Calculated properties

With r2SCAN+rVV10, we obtain for PbLa2S4 [I-42d, no. 122] a total magnetic moment per atom of 0.00 μB per atom.
Calculations on RbAgCO3 [Ibca] with r2SCAN yield a total magnetic moment per atom of 0.00 μB per atom.